DFT results

wurtzite AlN in P63mc, B on Al's site next to Ge on Al's site, charge 0, spin 1/2, about C1 symmetry, nucleus: N with 1 B at 1.58 Å, 2 Al at 1.93 to 1.95 Å and 1 Ge at 2.08 Å, 2.08 Å from the atom with the most spin by HSE06 (remark: this charge is never the stable one) -> ¹⁴N isotropic hyperfine coupling constant 97.3 MHz, nitrogen-14 anisotropic hyperfine parameter (A∥ − a)/2 10.5 MHz, ¹⁴N nuclear quadrupole coupling constant -1.15 MHz, nuclear quadrupole coupling asymmetry η 0.72, net unpaired spin inside the atomic Voronoi polyhedron 0.212 electrons, l = 0 projected spin population in the atom's PAW sphere 0.033 electrons
wurtzite GaN in P63mc, B on Ga's site next to P on N's site, charge +1, spin 1/2, about Cs symmetry, nucleus: N with 1 B at 1.57 Å and 3 Ga at 2.02 to 2.05 Å, 2.83 Å from the atom with the most spin, mean of 2 alike by DD-PBE0 on HSE06 geometries (remark: this charge is never the stable one) -> ¹⁴N isotropic hyperfine coupling constant 9.75 MHz, nitrogen-14 anisotropic hyperfine parameter (A∥ − a)/2 4.93 MHz, ¹⁴N nuclear quadrupole coupling constant -0.94 MHz, net unpaired spin inside the atomic Voronoi polyhedron 0.094 electrons
c-BN, Mg on the B site neighboring an interstitial H atom, charge -1, spin 1/2, about C3v symmetry, nucleus: N with 4 B at 1.56 to 1.57 Å, 3.09 Å from the atom with the most spin by HSE06 (remark: this charge is never the stable one) -> ¹⁴N isotropic hyperfine coupling constant 5.46 MHz, nitrogen-14 anisotropic hyperfine parameter (A∥ − a)/2 0.18 MHz, ¹⁴N nuclear quadrupole coupling constant -0.01 MHz, net unpaired spin inside the atomic Voronoi polyhedron 0.002 electrons, l = 0 projected spin population in the atom's PAW sphere 0.002 electrons
β-Si3N4 in P63/m, Tc on Si's site, charge +1, spin 1, about Cs symmetry, nucleus: N with 2 Si at 1.76 Å and 1 Tc at 1.92 Å, 1.92 Å from the atom with the most spin by r2SCAN on HSE06 geometries (remark: in a test radical the isotropic part was over 25% off the all-electron value) -> ¹⁴N isotropic hyperfine coupling constant 1.87 MHz, nitrogen-14 anisotropic hyperfine parameter (A∥ − a)/2 2.83 MHz